{"compound": "baddeleyite-type hafnia", "system": "selenium replacing oxygen (Se_O), O site surrounded by 3 Hf atoms averaging 2.08 Å away, m_tot(q = 0) = 0 μB, m_tot(q = -1) = 1 μB", "method": "DD-r2SCAN", "remark": "the host also self-traps holes; such values missed their lab check", "free-to-bound emission linewidth at 0 K (hole capture in charge state -1) [eV]": 0.52}